PET-MAD-S 1.6 (machine-learned potential) gives Cl substituting for Te in HgTe (space group F-43m) (1 in 16) a substitution energy of -0.64 eV.